- CeNbO4 (C2/c): HSE06 (remark: doubtful: it includes the strain energy of another functional's geometry) formation energy -3.35 eV/atom
- NbNi2 (Fd-3m), -1.6% biaxial strain in the (001) plane: r2SCAN density of states within about 0.2 eV of the Fermi level 1.611 states/eV per atom, energy relative to the unstrained cell 6.579 meV/atom, mean in-plane stress, positive in tension -5.262 GPa